DFT results

[DFT-r2SCAN] FeTiN2 (Pmma, #51): density = 5.04 g/cm³, energy above competing phases = 51 meV/atom, cohesive energy = 5.74 eV/atom, states at Fermi level = 0.23 per eV per atom
[r2SCAN+rVV10] KRh2Sb2 (I4/mmm, #139): density = 6.61 g/cm³, cohesive energy = 4.13 eV/atom, states at Fermi level = 0.337 per eV per atom
[r2SCAN+rVV10] K2B3C2N (C2, #5): density = 1.43 g/cm³, energy above competing phases = 114 meV/atom, cohesive energy = 5.48 eV/atom, states at Fermi level = 0.24 per eV per atom
[DFT-r2SCAN] Zn3Ga6AlGe3N13 (P6_3, #173): density = 5.87 g/cm³, energy above competing phases = 38 meV/atom, cohesive energy = 4.35 eV/atom
[DFT-r2SCAN] ordered WSe1.5S0.5 (Cmce, #64): density = 8.34 g/cm³, energy above competing phases = 0 meV/atom, cohesive energy = 5.10 eV/atom
[DFT-r2SCAN] K2MoTe2 (Cmce): density = 4.08 g/cm³, energy above competing phases = 155 meV/atom, cohesive energy = 3.12 eV/atom
[DFT-r2SCAN] Sc4AsS4 (I4/m, #87): density = 3.49 g/cm³, energy above competing phases = 73 meV/atom, cohesive energy = 5.43 eV/atom, states at Fermi level = 0.28 per eV per atom
[DFT-r2SCAN] Pr12Ni6Tl (Im-3, #204): density = 7.22 g/cm³, energy above competing phases = -11 meV/atom, states at Fermi level = 0.86 per eV per atom
[OFR2] MnAuHg (I4mm, #107): density = 14.27 g/cm³, states at Fermi level = 0.27 per eV per atom
[DFT-r2SCAN] Ta5Fe8Al3Sb2 (R3m), no spin: density = 10.92 g/cm³, cohesive energy = 5.36 eV/atom
[DFT-r2SCAN] Ag2In8As7Te3 (C2): density = 5.67 g/cm³, energy above competing phases = 38 meV/atom, cohesive energy = 2.92 eV/atom, states at Fermi level = 0.16 per eV per atom
[r2SCAN+rVV10] Bi12Se19 (P2_1/m, #11): density = 7.25 g/cm³, energy above competing phases = 14 meV/atom, cohesive energy = 3.05 eV/atom, states at Fermi level = 0.01 per eV per atom
[DFT-r2SCAN] ordered Mg0.2Zn0.8Se (Imm2, #44): density = 5.02 g/cm³, energy above competing phases = 32 meV/atom, cohesive energy = 2.97 eV/atom
[r2SCAN+U] Ag2V2O7 (C2/c, #15): density = 4.19 g/cm³, energy above competing phases = 38 meV/atom
[DFT-r2SCAN] KLuO2 (R-3m): density = 6.72 g/cm³, energy above competing phases = -166 meV/atom, cohesive energy = 5.73 eV/atom
[DFT-r2SCAN] Mn3Al2B (P4_132, #213): density = 5.27 g/cm³, energy above competing phases = 144 meV/atom, cohesive energy = 4.07 eV/atom, states at Fermi level = 0.51 per eV per atom